First-principles data

[ωB97X-D3(BJ)] gas-phase TS for protolytic formation of Mo(CH3CH2O)F5 from MoF6 and CH3CH2OH with release of HF, on the singlet potential energy surface: Mo-F distance (breaking bond) = 2.23 Å, Mo-F Mayer bond order (breaking bond) = 0.48, H-O distance (breaking bond) = 1.27 Å, H-O Mayer bond order (breaking bond) = 0.36, Mo-O distance (forming bond) = 2.01 Å, Mo-O Mayer bond order (forming bond) = 0.77